DFT results

compound	space group	method	maximum phonon frequency [cm-1]	⟨ω_ph⟩ [cm-1]	Debye temperature θ_D from the average phonon frequency [K]	width of the widest forbidden frequency range between phonon bands [cm-1]	ZPE [meV/atom]	mass-specific isochoric heat capacity at 298 K [J/g·K]
Ba2N2I	C2/c	r2SCAN+rVV10	1265	238	457	715	44.3	0.252